Relaxed structures from a DFT study of an adlayer of CH2CHCHCH2 on Ir(100)

They can include metastable forms and reference structures, such as a clean host or a free molecule. Learned potentials proposed many of the starting structures, and made any amorphous part.

A slab (C4H6Ir80), relaxed in rev-vdW-DF2 with the first 48 atoms held:
90
Lattice="10.9144 0 0 0 10.9144 0 0 0 25" pbc="T T F"
Ir 0 0 6
Ir 2.729 0 6
Ir 5.457 0 6
Ir 8.186 0 6
Ir 0 2.729 6
Ir 2.729 2.729 6
Ir 5.457 2.729 6
Ir 8.186 2.729 6
Ir 0 5.457 6
Ir 2.729 5.457 6
Ir 5.457 5.457 6
Ir 8.186 5.457 6
Ir 0 8.186 6
Ir 2.729 8.186 6
Ir 5.457 8.186 6
Ir 8.186 8.186 6
Ir 1.364 1.364 7.929
Ir 4.093 1.364 7.929
Ir 6.822 1.364 7.929
Ir 9.55 1.364 7.929
Ir 1.364 4.093 7.929
Ir 4.093 4.093 7.929
Ir 6.822 4.093 7.929
Ir 9.55 4.093 7.929
Ir 1.364 6.822 7.929
Ir 4.093 6.822 7.929
Ir 6.822 6.822 7.929
Ir 9.55 6.822 7.929
Ir 1.364 9.55 7.929
Ir 4.093 9.55 7.929
Ir 6.822 9.55 7.929
Ir 9.55 9.55 7.929
Ir 0 0 9.859
Ir 2.729 0 9.859
Ir 5.457 0 9.859
Ir 8.186 0 9.859
Ir 0 2.729 9.859
Ir 2.729 2.729 9.859
Ir 5.457 2.729 9.859
Ir 8.186 2.729 9.859
Ir 0 5.457 9.859
Ir 2.729 5.457 9.859
Ir 5.457 5.457 9.859
Ir 8.186 5.457 9.859
Ir 0 8.186 9.859
Ir 2.729 8.186 9.859
Ir 5.457 8.186 9.859
Ir 8.186 8.186 9.859
Ir 1.364 1.364 11.81
Ir 4.1 1.362 11.841
Ir 6.82 1.367 11.841
Ir 9.547 1.373 11.825
Ir 1.365 4.096 11.813
Ir 4.11 4.076 11.838
Ir 6.825 4.086 11.841
Ir 9.548 4.094 11.825
Ir 1.365 6.821 11.813
Ir 4.09 6.821 11.813
Ir 6.822 6.823 11.81
Ir 9.557 6.821 11.808
Ir 1.366 9.543 11.809
Ir 9.553 9.547 11.807
Ir 4.092 9.553 11.826
Ir 6.812 9.554 11.826
Ir 0.011 2.73 13.639
Ir 2.699 2.73 13.636
Ir 0.003 5.459 13.638
Ir 2.728 5.459 13.64
Ir 5.456 5.488 13.636
Ir 8.193 5.482 13.635
Ir 0.001 8.185 13.636
Ir 2.727 8.183 13.638
Ir 5.456 8.175 13.639
Ir 8.19 8.181 13.633
Ir 0.005 10.91 13.633
Ir 2.704 10.908 13.635
Ir 8.211 10.889 13.619
Ir 8.2 2.725 13.699
Ir 5.461 10.904 13.7
Ir 5.434 2.752 13.753
C 5.584 0.394 15.787
C 5.356 1.846 15.838
C 7.823 2.591 15.788
C 6.378 2.846 15.838
H 6.573 0.067 16.136
H 8.133 1.593 16.128
H 4.369 2.169 16.183
H 6.076 3.844 16.171
H 8.422 3.374 16.268
H 4.787 10.727 16.265

A slab (C4H6Ir80), relaxed in rev-vdW-DF2 with the first 48 atoms held:
90
Lattice="10.9144 0 0 0 10.9144 0 0 0 25" pbc="T T F"
Ir 0 0 6
Ir 2.729 0 6
Ir 5.457 0 6
Ir 8.186 0 6
Ir 0 2.729 6
Ir 2.729 2.729 6
Ir 5.457 2.729 6
Ir 8.186 2.729 6
Ir 0 5.457 6
Ir 2.729 5.457 6
Ir 5.457 5.457 6
Ir 8.186 5.457 6
Ir 0 8.186 6
Ir 2.729 8.186 6
Ir 5.457 8.186 6
Ir 8.186 8.186 6
Ir 1.364 1.364 7.929
Ir 4.093 1.364 7.929
Ir 6.822 1.364 7.929
Ir 9.55 1.364 7.929
Ir 1.364 4.093 7.929
Ir 4.093 4.093 7.929
Ir 6.822 4.093 7.929
Ir 9.55 4.093 7.929
Ir 1.364 6.822 7.929
Ir 4.093 6.822 7.929
Ir 6.822 6.822 7.929
Ir 9.55 6.822 7.929
Ir 1.364 9.55 7.929
Ir 4.093 9.55 7.929
Ir 6.822 9.55 7.929
Ir 9.55 9.55 7.929
Ir 0 0 9.859
Ir 2.729 0 9.859
Ir 5.457 0 9.859
Ir 8.186 0 9.859
Ir 0 2.729 9.859
Ir 2.729 2.729 9.859
Ir 5.457 2.729 9.859
Ir 8.186 2.729 9.859
Ir 0 5.457 9.859
Ir 2.729 5.457 9.859
Ir 5.457 5.457 9.859
Ir 8.186 5.457 9.859
Ir 0 8.186 9.859
Ir 2.729 8.186 9.859
Ir 5.457 8.186 9.859
Ir 8.186 8.186 9.859
Ir 1.358 1.365 11.824
Ir 4.093 1.367 11.827
Ir 6.822 1.363 11.817
Ir 9.548 1.367 11.829
Ir 1.375 4.093 11.817
Ir 4.085 4.093 11.85
Ir 6.817 4.093 11.817
Ir 9.552 4.093 11.829
Ir 1.358 6.822 11.824
Ir 4.093 6.819 11.827
Ir 6.822 6.823 11.817
Ir 9.548 6.819 11.829
Ir 1.359 9.55 11.808
Ir 4.099 9.55 11.809
Ir 6.822 9.55 11.814
Ir 9.541 9.55 11.809
Ir 8.186 -0.001 13.64
Ir 5.471 2.725 13.646
Ir 8.171 2.728 13.644
Ir 5.471 5.461 13.646
Ir 8.171 5.458 13.644
Ir 2.73 8.207 13.628
Ir 5.46 8.189 13.639
Ir 8.187 8.187 13.64
Ir 10.908 8.203 13.638
Ir 2.729 10.894 13.628
Ir 5.46 10.912 13.638
Ir 10.908 10.898 13.638
Ir 0.015 2.743 13.682
Ir 2.718 2.696 13.689
Ir 0.015 5.443 13.682
Ir 2.719 5.49 13.689
C 2.034 2.648 15.72
C 0.723 3.348 15.676
C 0.723 4.839 15.676
C 2.035 5.538 15.72
H 1.938 1.605 16.041
H 1.94 6.582 16.041
H 10.828 2.902 16.276
H 2.835 3.153 16.279
H 2.835 5.033 16.28
H 10.829 5.284 16.276

A slab (C4H6Ir80), relaxed in rev-vdW-DF2 with the first 48 atoms held:
90
Lattice="10.9144 0 0 0 10.9144 0 0 0 25" pbc="T T F"
Ir 0 0 6
Ir 2.729 0 6
Ir 5.457 0 6
Ir 8.186 0 6
Ir 0 2.729 6
Ir 2.729 2.729 6
Ir 5.457 2.729 6
Ir 8.186 2.729 6
Ir 0 5.457 6
Ir 2.729 5.457 6
Ir 5.457 5.457 6
Ir 8.186 5.457 6
Ir 0 8.186 6
Ir 2.729 8.186 6
Ir 5.457 8.186 6
Ir 8.186 8.186 6
Ir 1.364 1.364 7.929
Ir 4.093 1.364 7.929
Ir 6.822 1.364 7.929
Ir 9.55 1.364 7.929
Ir 1.364 4.093 7.929
Ir 4.093 4.093 7.929
Ir 6.822 4.093 7.929
Ir 9.55 4.093 7.929
Ir 1.364 6.822 7.929
Ir 4.093 6.822 7.929
Ir 6.822 6.822 7.929
Ir 9.55 6.822 7.929
Ir 1.364 9.55 7.929
Ir 4.093 9.55 7.929
Ir 6.822 9.55 7.929
Ir 9.55 9.55 7.929
Ir 0 0 9.859
Ir 2.729 0 9.859
Ir 5.457 0 9.859
Ir 8.186 0 9.859
Ir 0 2.729 9.859
Ir 2.729 2.729 9.859
Ir 5.457 2.729 9.859
Ir 8.186 2.729 9.859
Ir 0 5.457 9.859
Ir 2.729 5.457 9.859
Ir 5.457 5.457 9.859
Ir 8.186 5.457 9.859
Ir 0 8.186 9.859
Ir 2.729 8.186 9.859
Ir 5.457 8.186 9.859
Ir 8.186 8.186 9.859
Ir 1.361 1.371 11.841
Ir 4.076 1.381 11.838
Ir 6.821 1.361 11.813
Ir 9.553 1.363 11.825
Ir 1.366 4.09 11.841
Ir 4.086 4.095 11.841
Ir 6.822 4.093 11.81
Ir 9.553 4.084 11.825
Ir 1.373 6.818 11.826
Ir 4.093 6.819 11.826
Ir 6.82 6.828 11.809
Ir 9.547 6.825 11.807
Ir 1.364 9.549 11.81
Ir 4.096 9.55 11.813
Ir 6.82 9.551 11.813
Ir 9.543 9.551 11.808
Ir 5.487 2.727 13.636
Ir 8.175 2.727 13.639
Ir 5.482 5.464 13.635
Ir 8.181 5.461 13.633
Ir 10.889 5.482 13.619
Ir 2.73 8.196 13.639
Ir 5.459 8.189 13.638
Ir 8.185 8.187 13.636
Ir 10.91 8.191 13.633
Ir 2.73 10.884 13.636
Ir 5.458 10.913 13.64
Ir 8.183 10.913 13.638
Ir 10.907 10.889 13.635
Ir 10.9 2.732 13.699
Ir 2.725 5.468 13.7
Ir 2.752 2.705 13.753
C 1.814 2.613 15.838
C 0.367 2.863 15.788
C 2.832 3.618 15.838
C 2.598 5.068 15.787
H 0.054 3.859 16.13
H 1.607 5.391 16.134
H 2.12 1.617 16.172
H 3.82 3.299 16.182
H 10.686 2.077 16.267
H 3.393 5.653 16.266

A slab (C4H6Ir80), relaxed in rev-vdW-DF2 with the first 48 atoms held:
90
Lattice="10.9144 0 0 0 10.9144 0 0 0 25" pbc="T T F"
Ir 0 0 6
Ir 2.729 0 6
Ir 5.457 0 6
Ir 8.186 0 6
Ir 0 2.729 6
Ir 2.729 2.729 6
Ir 5.457 2.729 6
Ir 8.186 2.729 6
Ir 0 5.457 6
Ir 2.729 5.457 6
Ir 5.457 5.457 6
Ir 8.186 5.457 6
Ir 0 8.186 6
Ir 2.729 8.186 6
Ir 5.457 8.186 6
Ir 8.186 8.186 6
Ir 1.364 1.364 7.929
Ir 4.093 1.364 7.929
Ir 6.822 1.364 7.929
Ir 9.55 1.364 7.929
Ir 1.364 4.093 7.929
Ir 4.093 4.093 7.929
Ir 6.822 4.093 7.929
Ir 9.55 4.093 7.929
Ir 1.364 6.822 7.929
Ir 4.093 6.822 7.929
Ir 6.822 6.822 7.929
Ir 9.55 6.822 7.929
Ir 1.364 9.55 7.929
Ir 4.093 9.55 7.929
Ir 6.822 9.55 7.929
Ir 9.55 9.55 7.929
Ir 0 0 9.859
Ir 2.729 0 9.859
Ir 5.457 0 9.859
Ir 8.186 0 9.859
Ir 0 2.729 9.859
Ir 2.729 2.729 9.859
Ir 5.457 2.729 9.859
Ir 8.186 2.729 9.859
Ir 0 5.457 9.859
Ir 2.729 5.457 9.859
Ir 5.457 5.457 9.859
Ir 8.186 5.457 9.859
Ir 0 8.186 9.859
Ir 2.729 8.186 9.859
Ir 5.457 8.186 9.859
Ir 8.186 8.186 9.859
Ir 1.365 1.362 11.81
Ir 4.101 1.361 11.829
Ir 6.822 1.364 11.825
Ir 9.549 1.368 11.811
Ir 1.36 4.095 11.81
Ir 4.094 4.094 11.814
Ir 6.825 4.092 11.814
Ir 9.549 4.091 11.811
Ir 1.369 6.821 11.824
Ir 4.09 6.831 11.839
Ir 6.816 6.825 11.83
Ir 9.55 6.818 11.811
Ir 1.375 9.534 11.832
Ir 6.821 9.549 11.823
Ir 9.555 9.548 11.811
Ir 4.086 9.553 11.838
Ir 2.703 0.032 13.633
Ir 8.209 0.001 13.629
Ir 10.913 0.002 13.635
Ir 0.001 2.727 13.637
Ir 2.726 2.73 13.633
Ir 5.459 2.742 13.644
Ir 8.19 2.732 13.637
Ir 2.722 5.423 13.633
Ir 5.46 5.446 13.641
Ir 8.186 5.458 13.638
Ir 10.906 5.453 13.636
Ir 8.198 8.185 13.637
Ir 10.893 8.181 13.636
Ir 5.455 8.209 13.694
Ir 5.476 10.913 13.691
Ir 2.708 8.169 13.78
C 4.957 8.914 15.699
C 5.475 10.31 15.74
C 3.481 8.81 15.773
C 2.768 7.582 15.888
H 3.334 6.66 16.054
H 2.952 9.728 16.067
H 6.504 10.383 16.114
H 4.816 0.115 16.251
H 1.766 7.593 16.319
H 5.498 8.171 16.308

A slab (C4H6Ir80), relaxed in rev-vdW-DF2 with the first 48 atoms held:
90
Lattice="10.9144 0 0 0 10.9144 0 0 0 25" pbc="T T F"
Ir 0 0 6
Ir 2.729 0 6
Ir 5.457 0 6
Ir 8.186 0 6
Ir 0 2.729 6
Ir 2.729 2.729 6
Ir 5.457 2.729 6
Ir 8.186 2.729 6
Ir 0 5.457 6
Ir 2.729 5.457 6
Ir 5.457 5.457 6
Ir 8.186 5.457 6
Ir 0 8.186 6
Ir 2.729 8.186 6
Ir 5.457 8.186 6
Ir 8.186 8.186 6
Ir 1.364 1.364 7.929
Ir 4.093 1.364 7.929
Ir 6.822 1.364 7.929
Ir 9.55 1.364 7.929
Ir 1.364 4.093 7.929
Ir 4.093 4.093 7.929
Ir 6.822 4.093 7.929
Ir 9.55 4.093 7.929
Ir 1.364 6.822 7.929
Ir 4.093 6.822 7.929
Ir 6.822 6.822 7.929
Ir 9.55 6.822 7.929
Ir 1.364 9.55 7.929
Ir 4.093 9.55 7.929
Ir 6.822 9.55 7.929
Ir 9.55 9.55 7.929
Ir 0 0 9.859
Ir 2.729 0 9.859
Ir 5.457 0 9.859
Ir 8.186 0 9.859
Ir 0 2.729 9.859
Ir 2.729 2.729 9.859
Ir 5.457 2.729 9.859
Ir 8.186 2.729 9.859
Ir 0 5.457 9.859
Ir 2.729 5.457 9.859
Ir 5.457 5.457 9.859
Ir 8.186 5.457 9.859
Ir 0 8.186 9.859
Ir 2.729 8.186 9.859
Ir 5.457 8.186 9.859
Ir 8.186 8.186 9.859
Ir 1.374 1.361 11.839
Ir 4.096 1.358 11.839
Ir 6.819 1.373 11.829
Ir 9.552 1.365 11.814
Ir 1.368 4.087 11.83
Ir 4.092 4.092 11.823
Ir 6.822 4.094 11.825
Ir 9.549 4.096 11.814
Ir 1.361 6.821 11.811
Ir 4.09 6.826 11.811
Ir 6.826 6.821 11.81
Ir 9.548 6.82 11.811
Ir 9.552 9.546 11.81
Ir 1.365 9.555 11.824
Ir 4.078 9.56 11.832
Ir 6.819 9.551 11.81
Ir 8.2 2.731 13.644
Ir 10.904 2.731 13.641
Ir 0.001 5.457 13.638
Ir 2.728 5.47 13.637
Ir 5.458 5.481 13.629
Ir 8.19 5.461 13.637
Ir 2.724 8.165 13.636
Ir 5.459 8.184 13.635
Ir 8.185 8.187 13.637
Ir 10.91 8.177 13.636
Ir 5.49 10.889 13.634
Ir 8.187 10.912 13.633
Ir 10.881 10.908 13.632
Ir 2.752 2.727 13.694
Ir 5.457 2.749 13.69
Ir 2.71 10.893 13.781
C 3.467 2.23 15.698
C 4.859 2.758 15.74
C 3.375 0.753 15.768
C 2.155 0.03 15.895
H 4.3 0.231 16.052
H 1.228 0.585 16.071
H 4.925 3.788 16.11
H 5.583 2.106 16.254
H 2.721 2.764 16.309
H 2.179 9.941 16.323

A slab (C8H12Ir80), relaxed in rev-vdW-DF2 with the first 48 atoms held:
100
Lattice="10.9144 0 0 0 10.9144 0 0 0 25" pbc="T T F"
Ir 0 0 6
Ir 2.729 0 6
Ir 5.457 0 6
Ir 8.186 0 6
Ir 0 2.729 6
Ir 2.729 2.729 6
Ir 5.457 2.729 6
Ir 8.186 2.729 6
Ir 0 5.457 6
Ir 2.729 5.457 6
Ir 5.457 5.457 6
Ir 8.186 5.457 6
Ir 0 8.186 6
Ir 2.729 8.186 6
Ir 5.457 8.186 6
Ir 8.186 8.186 6
Ir 1.364 1.364 7.929
Ir 4.093 1.364 7.929
Ir 6.822 1.364 7.929
Ir 9.55 1.364 7.929
Ir 1.364 4.093 7.929
Ir 4.093 4.093 7.929
Ir 6.822 4.093 7.929
Ir 9.55 4.093 7.929
Ir 1.364 6.822 7.929
Ir 4.093 6.822 7.929
Ir 6.822 6.822 7.929
Ir 9.55 6.822 7.929
Ir 1.364 9.55 7.929
Ir 4.093 9.55 7.929
Ir 6.822 9.55 7.929
Ir 9.55 9.55 7.929
Ir 0 0 9.859
Ir 2.729 0 9.859
Ir 5.457 0 9.859
Ir 8.186 0 9.859
Ir 0 2.729 9.859
Ir 2.729 2.729 9.859
Ir 5.457 2.729 9.859
Ir 8.186 2.729 9.859
Ir 0 5.457 9.859
Ir 2.729 5.457 9.859
Ir 5.457 5.457 9.859
Ir 8.186 5.457 9.859
Ir 0 8.186 9.859
Ir 2.729 8.186 9.859
Ir 5.457 8.186 9.859
Ir 8.186 8.186 9.859
Ir 1.363 1.364 11.799
Ir 4.104 1.362 11.833
Ir 6.818 1.367 11.837
Ir 9.538 1.375 11.812
Ir 1.361 4.104 11.833
Ir 6.824 4.082 11.833
Ir 9.55 4.093 11.827
Ir 1.367 6.818 11.837
Ir 4.082 6.824 11.833
Ir 6.823 6.822 11.799
Ir 9.562 6.811 11.812
Ir 1.374 9.538 11.812
Ir 4.093 9.55 11.827
Ir 6.811 9.562 11.812
Ir 9.55 9.55 11.795
Ir 4.093 4.093 11.851
Ir 0.001 0.001 13.625
Ir 2.704 0.005 13.632
Ir 0.005 2.704 13.632
Ir 2.7 2.7 13.631
Ir 5.486 5.486 13.631
Ir 8.181 5.482 13.632
Ir 5.482 8.181 13.632
Ir 8.185 8.185 13.625
Ir 10.89 8.211 13.613
Ir 8.211 10.89 13.613
Ir 8.198 2.725 13.697
Ir 10.902 5.461 13.697
Ir 2.725 8.199 13.697
Ir 5.461 10.901 13.697
Ir 5.432 2.753 13.755
Ir 2.753 5.433 13.755
C 5.593 0.367 15.785
C 5.352 1.817 15.837
C 7.813 2.59 15.785
C 6.362 2.828 15.836
C 1.823 5.357 15.836
C 0.372 5.596 15.785
C 2.833 6.367 15.836
C 2.593 7.818 15.785
H 6.584 0.047 16.134
H 8.133 1.598 16.132
H 0.052 6.587 16.133
H 1.602 8.138 16.134
H 4.358 2.126 16.174
H 6.052 3.821 16.177
H 2.132 4.364 16.177
H 3.827 6.058 16.174
H 8.396 3.383 16.269
H 10.703 4.803 16.269
H 3.387 8.402 16.268
H 4.8 10.696 16.268

A slab (C8H12Ir80), relaxed in rev-vdW-DF2 with the first 48 atoms held:
100
Lattice="10.9144 0 0 0 10.9144 0 0 0 25" pbc="T T F"
Ir 0 0 6
Ir 2.729 0 6
Ir 5.457 0 6
Ir 8.186 0 6
Ir 0 2.729 6
Ir 2.729 2.729 6
Ir 5.457 2.729 6
Ir 8.186 2.729 6
Ir 0 5.457 6
Ir 2.729 5.457 6
Ir 5.457 5.457 6
Ir 8.186 5.457 6
Ir 0 8.186 6
Ir 2.729 8.186 6
Ir 5.457 8.186 6
Ir 8.186 8.186 6
Ir 1.364 1.364 7.929
Ir 4.093 1.364 7.929
Ir 6.822 1.364 7.929
Ir 9.55 1.364 7.929
Ir 1.364 4.093 7.929
Ir 4.093 4.093 7.929
Ir 6.822 4.093 7.929
Ir 9.55 4.093 7.929
Ir 1.364 6.822 7.929
Ir 4.093 6.822 7.929
Ir 6.822 6.822 7.929
Ir 9.55 6.822 7.929
Ir 1.364 9.55 7.929
Ir 4.093 9.55 7.929
Ir 6.822 9.55 7.929
Ir 9.55 9.55 7.929
Ir 0 0 9.859
Ir 2.729 0 9.859
Ir 5.457 0 9.859
Ir 8.186 0 9.859
Ir 0 2.729 9.859
Ir 2.729 2.729 9.859
Ir 5.457 2.729 9.859
Ir 8.186 2.729 9.859
Ir 0 5.457 9.859
Ir 2.729 5.457 9.859
Ir 5.457 5.457 9.859
Ir 8.186 5.457 9.859
Ir 0 8.186 9.859
Ir 2.729 8.186 9.859
Ir 5.457 8.186 9.859
Ir 8.186 8.186 9.859
Ir 1.363 1.371 11.833
Ir 4.107 1.357 11.835
Ir 6.822 1.356 11.83
Ir 9.555 1.362 11.845
Ir 1.367 4.085 11.835
Ir 4.088 4.095 11.815
Ir 6.824 4.097 11.803
Ir 9.576 4.076 11.827
Ir 1.364 6.814 11.797
Ir 4.1 6.823 11.81
Ir 6.815 6.825 11.818
Ir 9.55 6.819 11.8
Ir 4.104 9.54 11.827
Ir 6.82 9.546 11.832
Ir 1.354 9.554 11.815
Ir 9.545 9.567 11.837
Ir 5.468 2.761 13.632
Ir 8.164 2.755 13.631
Ir 5.458 5.447 13.634
Ir 0 5.487 13.631
Ir 2.734 5.481 13.631
Ir 8.19 5.454 13.633
Ir 0.004 8.172 13.632
Ir 2.707 8.174 13.626
Ir 8.209 8.158 13.617
Ir 2.726 10.892 13.608
Ir 5.437 0.025 13.746
Ir 2.75 2.728 13.696
Ir 5.461 8.163 13.696
Ir 0.019 10.904 13.698
Ir 8.166 10.909 13.699
Ir 10.896 2.753 13.755
C 6.249 0.092 15.832
C 0.207 0.407 15.779
C 10.856 1.854 15.834
C 2.393 2.638 15.788
C 0.944 2.874 15.834
C 5.584 8.515 15.789
C 5.287 9.951 15.83
C 7.709 10.812 15.778
H 1.216 0.116 16.101
H 6.589 8.236 16.131
H 8.053 9.835 16.146
H 4.271 10.22 16.135
H 5.903 1.064 16.198
H 2.711 1.651 16.152
H 9.869 2.161 16.193
H 0.625 3.868 16.161
H 8.253 0.714 16.269
H 2.98 3.439 16.252
H 4.815 7.894 16.263
H 10.369 10.712 16.292

A slab (C8H12Ir80), relaxed in rev-vdW-DF2 with the first 48 atoms held:
100
Lattice="10.9144 0 0 0 10.9144 0 0 0 25" pbc="T T F"
Ir 0 0 6
Ir 2.729 0 6
Ir 5.457 0 6
Ir 8.186 0 6
Ir 0 2.729 6
Ir 2.729 2.729 6
Ir 5.457 2.729 6
Ir 8.186 2.729 6
Ir 0 5.457 6
Ir 2.729 5.457 6
Ir 5.457 5.457 6
Ir 8.186 5.457 6
Ir 0 8.186 6
Ir 2.729 8.186 6
Ir 5.457 8.186 6
Ir 8.186 8.186 6
Ir 1.364 1.364 7.929
Ir 4.093 1.364 7.929
Ir 6.822 1.364 7.929
Ir 9.55 1.364 7.929
Ir 1.364 4.093 7.929
Ir 4.093 4.093 7.929
Ir 6.822 4.093 7.929
Ir 9.55 4.093 7.929
Ir 1.364 6.822 7.929
Ir 4.093 6.822 7.929
Ir 6.822 6.822 7.929
Ir 9.55 6.822 7.929
Ir 1.364 9.55 7.929
Ir 4.093 9.55 7.929
Ir 6.822 9.55 7.929
Ir 9.55 9.55 7.929
Ir 0 0 9.859
Ir 2.729 0 9.859
Ir 5.457 0 9.859
Ir 8.186 0 9.859
Ir 0 2.729 9.859
Ir 2.729 2.729 9.859
Ir 5.457 2.729 9.859
Ir 8.186 2.729 9.859
Ir 0 5.457 9.859
Ir 2.729 5.457 9.859
Ir 5.457 5.457 9.859
Ir 8.186 5.457 9.859
Ir 0 8.186 9.859
Ir 2.729 8.186 9.859
Ir 5.457 8.186 9.859
Ir 8.186 8.186 9.859
Ir 1.361 1.361 11.827
Ir 4.083 1.357 11.816
Ir 6.843 1.386 11.825
Ir 9.555 1.38 11.827
Ir 1.357 4.083 11.816
Ir 4.092 4.092 11.799
Ir 6.838 4.097 11.827
Ir 9.549 4.092 11.836
Ir 1.385 6.842 11.825
Ir 4.097 6.838 11.827
Ir 6.817 6.818 11.827
Ir 9.54 6.814 11.816
Ir 4.092 9.549 11.836
Ir 6.814 9.54 11.816
Ir 9.55 9.55 11.799
Ir 1.381 9.554 11.827
Ir 5.482 0.025 13.615
Ir 2.74 2.74 13.635
Ir 5.431 2.733 13.626
Ir 2.733 5.431 13.626
Ir 5.438 5.438 13.627
Ir 0.025 5.482 13.615
Ir 8.197 8.197 13.635
Ir 10.888 8.19 13.626
Ir 8.19 10.888 13.626
Ir 10.895 10.895 13.627
Ir 2.732 0.013 13.696
Ir 0.013 2.732 13.696
Ir 8.189 5.471 13.697
Ir 5.47 8.189 13.697
Ir 8.164 2.706 13.752
Ir 2.706 8.163 13.752
C 9.084 2.617 15.833
C 10.534 2.858 15.784
C 8.074 3.629 15.833
C 8.316 5.079 15.784
C 3.627 8.075 15.833
C 5.077 8.316 15.784
C 2.616 9.085 15.833
C 2.858 10.535 15.784
H 10.853 3.85 16.131
H 9.309 5.397 16.132
H 5.395 9.308 16.132
H 3.851 10.853 16.132
H 8.77 1.624 16.168
H 7.08 3.316 16.167
H 3.314 7.081 16.167
H 1.622 8.772 16.168
H 2.067 0.208 16.267
H 0.206 2.067 16.267
H 7.525 5.665 16.268
H 5.663 7.525 16.267

A slab (C8H12Ir80), relaxed in rev-vdW-DF2 with the first 48 atoms held:
100
Lattice="10.9144 0 0 0 10.9144 0 0 0 25" pbc="T T F"
Ir 0 0 6
Ir 2.729 0 6
Ir 5.457 0 6
Ir 8.186 0 6
Ir 0 2.729 6
Ir 2.729 2.729 6
Ir 5.457 2.729 6
Ir 8.186 2.729 6
Ir 0 5.457 6
Ir 2.729 5.457 6
Ir 5.457 5.457 6
Ir 8.186 5.457 6
Ir 0 8.186 6
Ir 2.729 8.186 6
Ir 5.457 8.186 6
Ir 8.186 8.186 6
Ir 1.364 1.364 7.929
Ir 4.093 1.364 7.929
Ir 6.822 1.364 7.929
Ir 9.55 1.364 7.929
Ir 1.364 4.093 7.929
Ir 4.093 4.093 7.929
Ir 6.822 4.093 7.929
Ir 9.55 4.093 7.929
Ir 1.364 6.822 7.929
Ir 4.093 6.822 7.929
Ir 6.822 6.822 7.929
Ir 9.55 6.822 7.929
Ir 1.364 9.55 7.929
Ir 4.093 9.55 7.929
Ir 6.822 9.55 7.929
Ir 9.55 9.55 7.929
Ir 0 0 9.859
Ir 2.729 0 9.859
Ir 5.457 0 9.859
Ir 8.186 0 9.859
Ir 0 2.729 9.859
Ir 2.729 2.729 9.859
Ir 5.457 2.729 9.859
Ir 8.186 2.729 9.859
Ir 0 5.457 9.859
Ir 2.729 5.457 9.859
Ir 5.457 5.457 9.859
Ir 8.186 5.457 9.859
Ir 0 8.186 9.859
Ir 2.729 8.186 9.859
Ir 5.457 8.186 9.859
Ir 8.186 8.186 9.859
Ir 4.097 1.349 11.844
Ir 1.361 1.36 11.834
Ir 6.818 1.368 11.834
Ir 9.554 1.38 11.844
Ir 1.357 4.091 11.819
Ir 4.113 4.08 11.821
Ir 6.823 4.094 11.828
Ir 9.547 4.089 11.834
Ir 1.365 6.819 11.802
Ir 4.098 6.823 11.798
Ir 6.823 6.824 11.802
Ir 9.555 6.82 11.798
Ir 1.366 9.549 11.828
Ir 4.089 9.554 11.834
Ir 6.814 9.552 11.818
Ir 9.57 9.563 11.821
Ir 2.727 2.754 13.612
Ir 0.002 5.468 13.636
Ir 2.733 5.462 13.631
Ir 5.456 5.492 13.628
Ir 8.19 5.488 13.629
Ir 2.733 8.155 13.63
Ir 5.46 8.174 13.636
Ir 8.19 8.181 13.631
Ir 10.913 8.15 13.629
Ir 8.184 10.89 13.612
Ir 0.019 2.744 13.701
Ir 8.169 2.739 13.695
Ir 2.713 10.905 13.695
Ir 5.477 10.897 13.701
Ir 5.436 2.767 13.751
Ir 10.893 10.876 13.751
C 5.683 0.393 15.78
C 10.791 0.896 15.828
C 5.338 1.82 15.827
C 0.209 2.327 15.781
C 7.731 2.75 15.776
C 6.267 2.906 15.828
C 0.817 10.734 15.828
C 2.278 10.904 15.777
H 6.71 0.156 16.087
H 1.233 2.572 16.094
H 9.783 0.64 16.162
H 2.623 0.945 16.195
H 8.086 1.801 16.2
H 4.327 2.066 16.159
H 8.259 3.604 16.219
H 5.888 3.868 16.186
H 0.447 9.766 16.182
H 2.816 10.058 16.224
H 10.401 2.965 16.302
H 4.968 10.662 16.305
